DFT results

Q: What does HSE06-D3(BJ)//r2SCAN+rVV10 with a ωB97M-V cluster correction give for the reaction N-Zr(C5H5)(NH2)(NMe2)* + NH3 → N-Zr(C5H5)(NH2)2* + HNMe2 (co-reactant's ligand exchange; following N-H* + ZrCp(NMe2)3 → N-Zr(C5H5)(NMe2)2* + HNMe2 and then N-Zr(C5H5)(NMe2)2* + NH3 → N-Zr(C5H5)(NH2)(NMe2)* + HNMe2; the grafted Zr is bonded to one NH of the surface) on β-phase Si$_3$N$_4$(0001) at coverages of 6.0 NH$_2$ nm⁻² and 6.0 NH nm⁻² (in-plane supercell area of 1.50 nm²) (remark: not checked against measurements)?
A: The adsorption energy before reaction (negative if bound) is -0.40 eV, the reaction energy (from the separated reactants to the separated products) is 0.28 eV, the reaction energy (from the separated reactants to the adsorbed products, before desorption) is 0.09 eV and the desorption energy of the gaseous product is 0.19 eV.

Task: estimate the HSE06-D3(BJ)//r2SCAN+rVV10 result for the etch step *GaF3 + HCl(g) → *GaF3-Cl + H (on 1 O), where Cl is shared with Ga (HCl splitting its H-Cl bond) on fluorinated (010) surface of β-Ga$_2$O$_3$, with terminal and bridging F at 2.9 and 8.7 nm⁻² respectively (simulation cell of 1.37 nm²) (remark: not checked against measurements; the surface is metastable, as it has a lower form).
Answer: adsorption energy before reaction (negative if bound) -0.62 eV and energy of the same dissociation (from the separated reactants to its lowest product found, which may be bonded otherwise than in the equation) -1.03 eV

Q: What does HSE06-D3(BJ)//r2SCAN+rVV10 with a ωB97M-V cluster correction give for the etch step (*O)2SiF2 + HF(g) → (*O)SiF3 + *OH (HF breaking the Si-O back bond, with a neighbouring group of the surface as the proton's relay; once the site has reacted with 1 HF) on amorphous SiO2 with 1.4 free OH per nm² (at the Si that starts bonded to F at 1.58, F at 1.58, O at 1.59 and O at 1.61 Å, whose 1.61 Å bond breaks, 1.45 nm² cell) (remark: not checked against measurements; one patch of a glass that a learned potential made; one site of one small amorphous model; the surface is metastable, as it has a lower form)?
A: The adsorption energy before reaction (negative if bound) is -0.43 eV.

Q: What does rev-vdW-DF2//r2SCAN+rVV10 give for the reaction N2H4 → NHNH2* + H* (dissociative adsorption) on O-precovered W(110) (0.5 ML, 3-fold hollows, 2×1 overlayer) (A = 1.13 nm² per surface cell) (remark: not checked against measurements)?
A: The adsorption energy before reaction (negative if bound) is -1.53 eV, the reaction energy (from the separated reactants to the product) is -1.30 eV and the reaction energy (from the separated reactants to the product, at the best site found) is -2.64 eV.

Task: estimate the HSE06-D3(BJ)//r2SCAN+rVV10 result for the ligand transfer F* + TiCl4 → Cl* + TiFCl3, which hands Cl to a top Cd atom (originally bonded to 7 F) on CdF$_2$(111) facet (surface area of 1.50 nm² per cell) (remark: not checked against measurements).
Answer: adsorption energy before reaction (negative if bound) -1.75 eV, reaction energy (from the separated reactants to the separated products) -1.05 eV, reaction energy (from the separated reactants to the adsorbed products, before desorption) -2.26 eV and desorption energy of the gaseous product 1.21 eV

Task: estimate the r2SCAN+rVV10 result for the reaction Ge2H6(g) → Ge2H5* + H* (dissociative adsorption) at facing atoms of two dimer rows (bare Si and bare Si) on clean Si(001)-(2×1) surface (in-plane supercell area of 2.36 nm²) (remark: not checked against measurements).
Answer: adsorption energy before reaction (negative if bound) -0.71 eV

Q: What does r2SCAN+rVV10 give for the ligand transfer F* + TiCl4 → Cl* + TiFCl3, which hands Cl to a top Al atom (originally bonded to 5 F; already with 1 Cl in place of as many F) on α-AlF3(01-12) at its fivefold site (1.92 nm² cell) (remark: not checked against measurements)?
A: The adsorption energy before reaction (negative if bound) is -1.64 eV.

Q: What does HSE06-D3(BJ)//r2SCAN+rVV10 with a ωB97M-V cluster correction give for the etch step (*Ge)2(*GeH)Si(OH) + HBr(g) → (*Ge)(*GeH)SiBr(OH) + *GeH (HBr breaking the Si-Ge back bond) on Si$_{0.5}$Ge$_{0.5}$(100) with Si–OH and Ge–H on every dimer, alternating between the two sides of the row (site: Si, initial bonds: O 1.66 Å, Ge 2.39 Å, Ge 2.39 Å, Ge 2.46 Å, bond broken: 2.39 Å, cell area: 1.22 nm²) (remark: not checked against measurements; one random arrangement of the alloy)?
A: The adsorption energy before reaction (negative if bound) is -0.48 eV and the reaction energy (from the separated reactants to the product) is -0.24 eV.

Task: estimate the HSE06-D3(BJ)//r2SCAN+rVV10 result for the reaction O-Ti(NMe2)3* + H2O → O-Ti(NMe2)2(OH)* + HNMe2 (co-reactant's ligand exchange; following O-H* + Ti(NMe2)4 → O-Ti(NMe2)3* + HNMe2; the grafted Ti is bonded to two O of the surface) on hydroxylated monoclinic ZrO$_2$(-111), with 4.5 bridging OH per nm² (in-plane supercell area of 1.33 nm²) (remark: not checked against measurements).
Answer: adsorption energy before reaction (negative if bound) -1.12 eV, reaction energy (from the separated reactants to the separated products) -0.53 eV, reaction energy (from the separated reactants to the separated products, at the best site found) -0.79 eV and reaction energy (from the separated reactants to the adsorbed products, before desorption) -0.30 eV

Task: estimate the HSE06-D3(BJ)//r2SCAN+rVV10 result for the etch step *Al + *NH2 + HBr(g) → *Al-Br + NH3(g) (HBr turning NH2 into NH3; once the site has reacted with 1 HBr) on F/H-terminated AlN(10-10) (one F per surface Al, one H per surface N) (simulation cell of 0.93 nm²) (remark: not checked against measurements; the reference surface relaxed to a lower form).
Answer: adsorption energy before reaction (negative if bound) -0.45 eV

Q: What does r2SCAN+rVV10 give for the ligand transfer F* + Al(CH3)3 → CH3* + AlF(CH3)2, which hands CH3 to a top Hf atom (originally bonded to 5 F and 3 O; already with 1 CH3 in place of as many F) on surface-fluorinated monoclinic HfO$_2$(-111) (F coverage: 18.3 atoms/nm²) (surface area of 1.31 nm² per cell) (remark: not checked against measurements; the starting surface has a lower form; the surface is metastable, as it has a lower form)?
A: The adsorption energy before reaction (negative if bound) is -0.83 eV and the reaction energy (from the separated reactants to the separated products, in the surface's lowest form found) is 0.66 eV.

Q: What does RPBE//r2SCAN+rVV10 give for the ligand transfer F* + Ti(NMe2)4 → NMe2* + TiF(NMe2)3, which hands NMe2 to a top Li atom (originally bonded to 5 F) on LiF(100) facet (surface area of 1.18 nm² per cell) (remark: not checked against measurements)?
A: The adsorption energy before reaction (negative if bound) is 0.80 eV, the reaction energy (from the separated reactants to the separated products) is 1.71 eV, the reaction energy (from the separated reactants to the adsorbed products, before desorption) is 3.33 eV and the desorption energy of the gaseous product is -1.62 eV.

Q: What does HSE06-D3(BJ)//r2SCAN+rVV10 give for the reaction InCH3(g) + H* → InH(CH3)* (insertion in a surface bond) at a surface N atom on GaN (000-1) face covered with adsorbed hydrogen (0.75 ML H coverage, 1.05 nm² surface cell) (remark: not checked against measurements)?
A: The adsorption energy before reaction (negative if bound) is -1.38 eV and the reaction energy (from the separated reactants to the product) is -0.99 eV.

Q: What does rev-vdW-DF2//r2SCAN+rVV10 give for the reaction SiH2Cl2 → SiH2Cl* + Cl* (dissociative adsorption) on clean TiN(100) (A = 1.16 nm² per surface cell) (remark: not checked against measurements)?
A: The adsorption energy before reaction (negative if bound) is -1.49 eV.

Q: What does rev-vdW-DF2//r2SCAN+rVV10 give for the reaction GeH3C4H9(g) → GeH2C4H9* + H* (dissociative adsorption; GeH2C4H9 goes to the Ge adatom and H to the Ge rest atom) at an adatom and the nearest rest atom (bare Ge and bare Ge) on clean adatom-covered Ge(111)-(2×2) surface (A = 1.66 nm² per surface cell) (remark: not checked against measurements)?
A: The adsorption energy before reaction (negative if bound) is -0.47 eV and the reaction energy (from the separated reactants to the product) is -0.94 eV.

Q: What does r2SCAN+rVV10 give for the ligand transfer F* + In(CH3)3 → CH3* + InF(CH3)2, which hands CH3 to a top Zr atom (originally bonded to 6 F) on β-ZrF4(-111) (1.80 nm² cell) (remark: not checked against measurements; a ligand has nearly transferred in the adsorbed state)?
A: The adsorption energy before reaction (negative if bound) is -0.92 eV.

Task: estimate the rev-vdW-DF2//r2SCAN+rVV10 result for the etch step CF4(g) → CF3 (on 1 Pt) + F (on 1 Pt) (CF4 breaking its C-F bond) on bare Pt(111) surface (surface area of 1.07 nm² per cell) (remark: not checked against measurements; its electronic state is in doubt).
Answer: adsorption energy before reaction (negative if bound) -0.15 eV and reaction energy (from the separated reactants to the product) 0.37 eV

Q: What does ωB97M-V//r2SCAN+rVV10 give for the reaction O-Zr(NEtMe)3* + H2O → O-Zr(NEtMe)2(OH)* + HNEtMe (co-reactant's ligand exchange; following O-H* + Zr(NEtMe)4 → O-Zr(NEtMe)3* + HNEtMe; the grafted Zr is bonded to one O and one OH of the surface) on hydroxylated (0001) surface of hexagonal La$_2$O$_3$ with 10.0 OH groups per nm² (A = 1.20 nm² per surface cell) (remark: not checked against measurements)?
A: The adsorption energy before reaction (negative if bound) is -0.75 eV, the reaction energy (from the separated reactants to the separated products) is -0.21 eV, the reaction energy (from the separated reactants to the adsorbed products, before desorption) is -1.47 eV and the desorption energy of the gaseous product is 1.26 eV.

Task: estimate the rev-vdW-DF2//r2SCAN+rVV10 result for the reaction In(CH3)3(g) → In(CH3)2* + CH3* (dissociative adsorption; In(CH3)2 goes to the As atom and CH3 to the In atom) at a threefold atom at the trench's edge and the dimer atom that it bears (bare In and bare As) on clean InAs(001) β2(2×4) (A = 2.96 nm² per surface cell) (remark: not checked against measurements).
Answer: adsorption energy before reaction (negative if bound) -0.64 eV and reaction energy (from the separated reactants to the product) -1.03 eV

Task: estimate the HSE06-D3(BJ)//r2SCAN+rVV10 result for the etch step NF3(g) → F (on 1 C) + NF2 (near the surface, with no covalent bond to it) (NF3 breaking its N-F bond) on unterminated diamond(100) (2×1) with symmetric surface dimers (simulation cell of 1.01 nm²) (remark: not checked against measurements; r2SCAN+rVV10's magnetism here may be an artefact).
Answer: adsorption energy before reaction (negative if bound) -0.10 eV

Task: estimate the r2SCAN+rVV10 result for the ligand transfer F* + HI → I* + HF, which hands I to a top In atom (originally bonded to 6 F) on InF$_3$(01-12) facet (surface area of 1.17 nm² per cell) (remark: not checked against measurements).
Answer: adsorption energy before reaction (negative if bound) -0.44 eV, reaction energy (from the separated reactants to the separated products) -0.60 eV, reaction energy (from the separated reactants to the adsorbed products, before desorption) -1.14 eV and desorption energy of the gaseous product 0.55 eV

Q: What does r2SCAN+rVV10 give for the ligand transfer F* + AlCl(CH3)2 → CH3* + AlFCl(CH3), which hands CH3 to a top Zn atom (originally bonded to 5 F; already with 1 CH3 in place of as many F) on ZnF$_2$(110) facet (surface area of 1.65 nm² per cell) (remark: not checked against measurements)?
A: The adsorption energy before reaction (negative if bound) is -2.22 eV and the reaction energy (from the separated reactants to the adsorbed products, before desorption) is -1.31 eV.

Q: What does HSE06-D3(BJ)//r2SCAN+rVV10 give for the reaction N2H4 → NHNH2* + H* (dissociative adsorption) on adsorbate-free rutile TiO$_2$(110) (A = 1.15 nm² per surface cell) (remark: not checked against measurements; sensitive to the slab's thickness)?
A: The adsorption energy before reaction (negative if bound) is -1.92 eV and the reaction energy (from the separated reactants to the product) is -1.48 eV.

Task: estimate the r2SCAN+rVV10 result for the etch step *ZnCl + HCl(g) → *ZnCl-Cl + H (on 1 S) (HCl splitting its H-Cl bond; once the site has reacted with 1 HCl) on zinc blende ZnS(110), unpassivated (surface area of 1.22 nm² per cell) (remark: not checked against measurements).
Answer: adsorption energy before reaction (negative if bound) -0.68 eV and reaction energy (from the separated reactants to the product) -0.34 eV

Q: What does rev-vdW-DF2//r2SCAN+rVV10 give for the reaction ZnEt2 → ZnEt* + Et* (dissociative adsorption) on bare Ag(111) surface (A = 1.15 nm² per surface cell) (remark: not checked against measurements)?
A: The adsorption energy before reaction (negative if bound) is -0.63 eV and the reaction energy (from the separated reactants to the product) is -0.44 eV.

Q: What does rev-vdW-DF2//r2SCAN+rVV10 give for the ligand transfer F* + Hacac → acac* + HF, which hands acac to a top Hf atom (originally bonded to 6 F) on HfF$_4$(-111) facet (surface area of 1.78 nm² per cell) (remark: not checked against measurements)?
A: The adsorption energy before reaction (negative if bound) is -1.42 eV, the reaction energy (from the separated reactants to the separated products) is -0.68 eV, the reaction energy (from the separated reactants to the adsorbed products, before desorption) is -1.07 eV and the desorption energy of the gaseous product is 0.39 eV.

Task: estimate the rev-vdW-DF2//r2SCAN+rVV10 result for the ligand transfer F* + SiHCl(CH3)2 → Cl* + SiHF(CH3)2, which hands Cl to a top Pb atom (originally bonded to 7 F) on PbF$_2$(111) in the β phase (surface area of 1.35 nm² per cell) (remark: not checked against measurements).
Answer: adsorption energy before reaction (negative if bound) -0.36 eV

Task: estimate the rev-vdW-DF2//r2SCAN+rVV10 result for the reaction GaH(g) + H* → GaH2* (insertion in a surface bond) at a surface N atom on InN (000-1) face covered with adsorbed hydrogen (0.75 ML H coverage, 1.30 nm² surface cell) (remark: not checked against measurements).
Answer: adsorption energy before reaction (negative if bound) -1.41 eV and reaction energy (from the separated reactants to the product) -1.24 eV

Task: estimate the ωB97M-V//r2SCAN+rVV10 result for the ligand transfer F* + AlCl(CH3)2 → Cl* + AlF(CH3)2, which hands Cl to a top La atom (originally bonded to 9 F; already with 1 Cl in place of as many F) on LaF$_3$(0001) facet (surface area of 1.33 nm² per cell) (remark: not checked against measurements).
Answer: adsorption energy before reaction (negative if bound) -1.85 eV

Q: What does HSE06-D3(BJ)//r2SCAN+rVV10 give for the reaction Al(CH3)3(g) + H* → Al(CH3)2* + CH4(g) (exchange with a surface group; the two bonds swap partners) at a surface Si atom on (11-20)-oriented 4H-SiC with its surface capped by H atoms (in-plane supercell area of 1.07 nm²) (remark: not checked against measurements)?
A: The adsorption energy before reaction (negative if bound) is -0.77 eV, the reaction energy (from the separated reactants to the separated products) is -0.38 eV, the reaction energy (from the separated reactants to the adsorbed products, before desorption) is -0.58 eV and the desorption energy of the gaseous product is 0.20 eV.